First-principles data

## reduced-density amorphous InGaZnO₄ (ρ = 5.24 g cm⁻³), Zn atom (bonded to 4 O; to 3 O without the defect; 2.79 Å from the defect) at interstitial H (charge -1; as a hydroxyl; nearest metals Ga at 2.5 Å, In at 2.6 Å, Zn at 2.8 Å, In at 3.0 Å and In at 3.1 Å)
DFT-r2SCAN results
remark: such values missed their lab check; a learned potential made the glass; metals trap two of the electrons, and in HSE06 such forms are almost never as stable as charge +1
⁶⁷Zn C_Q: 46.8 MHz
quadrupolar asymmetry: 0.52

## amorphous In-Ga-Zn oxide (In:Ga:Zn = 1:1:2), Zn atom (bonded to 4 O; 3.29 Å from the defect) at interstitial H (charge -1; as a hydroxyl; nearest metals In at 2.5 Å, In at 2.6 Å, In at 2.8 Å, Zn at 2.8 Å and Ga at 3.0 Å)
DFT-r2SCAN results
remark: such values missed their lab check; a learned potential made the glass; metals trap two of the electrons, and in HSE06 such forms are almost never as stable as charge +1; includes a lasting rearrangement of the glass; the sign means little, as η is near 1
⁶⁷Zn C_Q: 42.9 MHz
quadrupolar asymmetry: 0.96